compound, space group, method, result
Ag5Zn6Ga, "Immm, no. 71", r2SCAN meta-GGA, stiffness matrix element C11 136 GPa; stiffness matrix element C12 100 GPa; stiffness matrix element C13 71.6 GPa; stiffness matrix element C22 99.7 GPa; stiffness matrix element C23 96.4 GPa; stiffness matrix element C33 137 GPa
Tl2PtBr2Cl2, Pmm2, r2SCAN+rVV10, stiffness matrix element C44 7.6 GPa; stiffness matrix element C55 9.9 GPa; stiffness matrix element C66 10.0 GPa
Fe3Ir, Fm-3m, r2SCAN meta-GGA, stiffness matrix element C11 313 GPa; stiffness matrix element C12 177 GPa; stiffness matrix element C44 117 GPa
BaAgInTe3, P21/m, r2SCAN+rVV10, stiffness matrix element C46 0.8 GPa
La2Zn2N3, C2/m, r2SCAN meta-GGA, stiffness matrix element C11 223 GPa; stiffness matrix element C12 71.6 GPa; stiffness matrix element C13 86.4 GPa; stiffness matrix element C22 239 GPa; stiffness matrix element C23 75.6 GPa; stiffness matrix element C33 226 GPa
VGe2, Fddd, r2SCAN meta-GGA, stiffness matrix element C44 43.3 GPa; stiffness matrix element C55 71.4 GPa; stiffness matrix element C66 73.8 GPa
Sr2DyMoO6, P21/c, r2SCAN+U, stiffness matrix element C46 -2.5 GPa
CrNi6Zn, "P4/mmm, no. 123", r2SCAN meta-GGA, stiffness matrix element C11 277 GPa; stiffness matrix element C12 156 GPa; stiffness matrix element C13 156 GPa; stiffness matrix element C33 267 GPa; stiffness matrix element C44 129 GPa; stiffness matrix element C66 129 GPa